Simulation summary

- Si, O on a lattice site, total spin moment of 1 μB in the +1 charge state and 0 μB in the 0 charge state: DD-r²SCAN (remark: it has rearranged away from the named sites; a lower electronic state was found; other motions may carry the capture; from an extrapolated curve; such barriers missed their lab check, and real ones can be far lower) Marcus capture barrier (electron capture at charge +1) 0.26 eV
- GaN, F replacing N next to Ge replacing Ga, total spin moment of 1 μB in the +2 charge state and 0 μB in the +1 charge state: DFT-HSE06 (remark: one charge is never the lowest (negative U); the pair isn't bound at some charges; such barriers missed their lab check, and real ones can be far lower) Marcus capture barrier (electron capture at charge +2) 0.16 eV, classical capture barrier from the configuration-coordinate curves (hole capture at charge +1) 0.06 eV, Marcus capture barrier (hole capture at charge +1) 0.04 eV
- MgO, Sn replacing Mg, total spin moment of 0 μB in the +2 charge state and 1 μB in the +1 charge state: DD-r²SCAN (remark: one charge is never the lowest (negative U); such barriers missed their lab check, and real ones can be far lower) Marcus capture barrier (electron capture at charge +2) 0.11 eV
- alpha-Al2O3 (No. 167), Sc replacing Al, total spin moment of 0 μB in the 0 charge state and 1 μB in the -1 charge state: HISS (remark: the carrier changes its orbital on the way; such barriers missed their lab check, and real ones can be far lower) Marcus capture barrier (electron capture at charge 0) 0.00 eV
- HfO2 (No. 29), N replacing O, 3-fold Hf-coordinated O site, mean distance 2.10 Å, total magnetic moment 0 μB for q = +1 and 1 μB for q = 0: DFT-HSE06 (remark: a lower electronic state was found; the carrier changes its orbital on the way; one vibration describes it poorly; such barriers missed their lab check, and real ones can be far lower) Marcus capture barrier (electron capture at charge +1) 0.10 eV, classical capture barrier from the configuration-coordinate curves (hole capture at charge 0) 0.07 eV, Marcus capture barrier (hole capture at charge 0) 0.15 eV
- CdTe, Pd replacing Cd, total spin moment of 2 μB in the 0 charge state and 1 μB in the -1 charge state: DFT-r2SCAN (remark: such barriers missed their lab check, and real ones can be far lower) Marcus capture barrier (electron capture at charge 0) 0.19 eV, Marcus capture barrier (hole capture at charge -1) 0.38 eV
- tetragonal SrTiO3 (I4/mcm), Ir on Ti's site, net spin 3 μB at charge +2 and 2 μB at charge +1: HISS (remark: depends on the cell's size; may include a distortion of the host itself; such barriers missed their lab check, and real ones can be far lower) Marcus capture barrier (electron capture at charge +2) 0.66 eV, classical capture barrier from the configuration-coordinate curves (hole capture at charge +1) 0.09 eV, Marcus capture barrier (hole capture at charge +1) 0.07 eV
- 4H-SiC, C-on-Si antisite defect next to Cl replacing C, hk configuration, C(h) and Si(k) sites, total magnetic moment 0 μ_B for q = +1 and 1 μ_B for q = 0: DD-r²SCAN (remark: such barriers missed their lab check, and real ones can be far lower) Marcus capture barrier (electron capture at charge +1) 0.00 eV, Marcus capture barrier (hole capture at charge 0) 1.41 eV